formula  space group  functional  result  observed
NiPt2F8  C2/m  r2SCAN+U  mean Bader basin volume (Ni) 8.7 Å³; mean Bader basin volume (Pt) 14.7 Å³; mean Bader basin volume (F) 12.6 Å³  -
BaMo6S8  R-3  r²SCAN  resistivity times mean free path along worst axis 186 ×10⁻¹⁶ Ω m²; spin polarisation of current -35 %  -
ClILa2O2  P4mm  r2SCAN shifted to the HSE06 gap  onset of direct absorption at 1 per μm 5.08 eV; calculated onset above band gap 0.21 eV; onset of direct absorption at 10 per μm 5.58 eV; direct absorption at 589 nm 0.00 per μm; efficiency of an ideal solar cell 0.5 μm thick by direct absorption 0.0 %  -
C13H9ClN4OS  P-1  r2SCAN+rVV10  quadrupole coupling size (S) 40.1 MHz; highest NQR line (S) 21.9 MHz; field gradient Vzz (Cl) 33.6 ×10²¹ V/m²; field gradient's asymmetry (Cl) 0.15; quadrupole coupling size (Cl) 66.4 MHz; highest NQR line (Cl) 33.3 MHz  -
VCrMn2  P4/mmm  r²SCAN  shear modulus 87.9 GPa; Young's modulus 203 GPa; Poisson ratio 0.15; density 6.39 g/cm³; hydrostatic bulk modulus 97.1 GPa; universal anisotropy index 0.00  -
HfNbPd  P4/nmm  r²SCAN  states at the Fermi level 0.72 per eV per atom  -
Hg3STe2  Cmc2_1  r2SCAN+rVV10  mean Bader charge (Hg) 0.31 e; mean Bader charge (Te) -0.18 e; mean Bader charge (S) -0.59 e  -
B2 NiTi  Pm-3m  r²SCAN  bulk modulus 175 GPa  bulk modulus 140 GPa (B2)
DyTl  Pm-3m  r²SCAN  states at the Fermi level 0.69 per eV per atom  -
La3Pd12Sn  P4/mmm  r²SCAN  formation energy -0.73 eV per atom  -
Hf3Pd4Sb4  Pm  r²SCAN  formation energy -0.65 eV per atom  -
LaCeSi3  Cmcm  r²SCAN  plasma frequency 2.28 eV; rms Fermi velocity 3.00 ×10⁵ m/s; resistivity times mean free path 31.0 ×10⁻¹⁶ Ω m²; lowest plasma frequency 1.86 eV; highest plasma frequency 2.93 eV; resistivity times mean free path along best axis 20.0 ×10⁻¹⁶ Ω m²  -
KNpRhSe3  P2_1/m  HSE06  calculated band gap 0.00 eV  -
Al3FeHf3Si2  P-62m  r²SCAN  log moment slope with log volume 6.11; hydrostatic bulk modulus 139 GPa  -
CsPdPaSe3  P21/m  r2SCAN+rVV10  states at Fermi level with spin-orbit coupling 0.52 per eV per atom  -
ZrCu3Ge2  C2/m  r²SCAN  permittivity at 633 nm (ε1) 4.4; permittivity at 633 nm (ε2) 21  -